[r²SCAN] Ta13O33 (P2/m, monoclinic): density = 8.45 g/cm³, energy above competing phases = 48 meV/atom, cohesive energy = 7.30 eV/atom, states at Fermi level = 0.17 per eV per atom
[r²SCAN] Zr5Pd5Cu2Au8 (P2/c, monoclinic): density = 13.18 g/cm³, energy above competing phases = 33 meV/atom, cohesive energy = 4.81 eV/atom, states at Fermi level = 0.37 per eV per atom
[r²SCAN] ZrTi2O6 (Pnma, orthorhombic): density = 4.94 g/cm³, energy above competing phases = 2 meV/atom, cohesive energy = 7.03 eV/atom [observed: ZrTi2O6 (srilankite, Pbcn): density 4.77 g/cm³]
[r2SCAN+rVV10] Li2NiGe (F-43m, cubic): density = 5.05 g/cm³, energy above competing phases = 23 meV/atom, cohesive energy = 3.40 eV/atom, states at Fermi level = 0.41 per eV per atom
[r²SCAN] Gd4NiGe3O13 (P63, hexagonal): density = 6.97 g/cm³, energy above competing phases = 58 meV/atom, cohesive energy = 5.99 eV/atom
[r²SCAN] Cr3Nb9S16 (P-6, hexagonal): density = 4.63 g/cm³, energy above competing phases = 108 meV/atom, cohesive energy = 5.29 eV/atom, states at Fermi level = 0.36 per eV per atom
[r²SCAN] Cu4S3 (P63/m, hexagonal): density = 4.35 g/cm³, energy above competing phases = 37 meV/atom, cohesive energy = 3.73 eV/atom, states at Fermi level = 0.82 per eV per atom
[r2SCAN+rVV10] Ge2TeSe (Pmc21, orthorhombic): density = 5.61 g/cm³, energy above competing phases = 59 meV/atom, cohesive energy = 3.43 eV/atom
[r2SCAN+rVV10] HgCd3Se4 (P-43m): density = 6.20 g/cm³, energy above competing phases = 9 meV/atom, cohesive energy = 2.53 eV/atom
[r2SCAN+rVV10] YbAl2Se4 (Cccm): density = 5.26 g/cm³, energy above competing phases = 12 meV/atom, cohesive energy = 4.29 eV/atom
[r2SCAN+U] RaCu2O4 (P4/mnc, tetragonal): density = 5.92 g/cm³, energy above competing phases = 17 meV/atom
[r2SCAN+rVV10] Ag4HgGe2S7 (Cc, monoclinic): density = 5.36 g/cm³, energy above competing phases = 4 meV/atom, cohesive energy = 3.36 eV/atom [observed: density 5.321 g/cm³ (monoclinic, X-ray density)]
[GGA-PBEsol] TiTaCo (I4mm): density = 11.01 g/cm³, energy above competing phases = 64 meV/atom, states at Fermi level = 0.64 per eV per atom
[r2SCAN+rVV10] Cu5Sn4Sb2 (P-3m1, trigonal): density = 8.04 g/cm³, cohesive energy = 3.62 eV/atom, states at Fermi level = 0.38 per eV per atom
[r²SCAN] Zr27O11 (P321, trigonal): density = 6.74 g/cm³, energy above competing phases = 69 meV/atom, cohesive energy = 6.54 eV/atom, states at Fermi level = 0.32 per eV per atom
[r²SCAN] Cs3Al11O18 (P-3m1, trigonal): density = 4.13 g/cm³, energy above competing phases = 51 meV/atom, cohesive energy = 5.96 eV/atom
[r²SCAN] Ba2YReO6 (Fm-3m): density = 7.28 g/cm³, energy above competing phases = -24 meV/atom, cohesive energy = 6.20 eV/atom, states at Fermi level = 0.40 per eV per atom
[r²SCAN] Ce2ZrO6 (P-3m1): density = 6.85 g/cm³, energy above competing phases = 46 meV/atom, cohesive energy = 7.09 eV/atom
[r²SCAN] ZnBeSe2 (Pmn21, orthorhombic): density = 4.86 g/cm³, cohesive energy = 3.45 eV/atom
[r²SCAN] Nb35WN18 (Cm): density = 8.44 g/cm³, energy above competing phases = 17 meV/atom, cohesive energy = 6.94 eV/atom, states at Fermi level = 0.38 per eV per atom
[r²SCAN] Rh8Zn6Te (P4/mmm, tetragonal): density = 10.42 g/cm³, energy above competing phases = 22 meV/atom, cohesive energy = 4.02 eV/atom, states at Fermi level = 0.44 per eV per atom
[r2SCAN+rVV10] Pd5BiS2 (I4/mmm, tetragonal): density = 9.40 g/cm³, energy above competing phases = 109 meV/atom, cohesive energy = 4.12 eV/atom, states at Fermi level = 0.47 per eV per atom
[r²SCAN] Sr2Ho3Ir4Si10 (P4/mbm, tetragonal): density = 8.14 g/cm³, states at Fermi level = 0.377 per eV per atom
[r²SCAN] SrGeO3 (P-1): density = 4.26 g/cm³, energy above competing phases = 26 meV/atom, cohesive energy = 5.34 eV/atom [observed: SrGeO3 (triclinic, P-1): density 4.47 g/cm³ (direct density measurement)]